Simulation summary

- Ni5Rh2Ga (P4/mmm, No. 123), face: (1 1 2), element: Rh: DFT (r2SCAN) surface energy of the lowest termination of (112) 1.83 J/m², work function of the lowest termination of (112) 4.82 eV, share of Rh in (112) as seen from above 25 %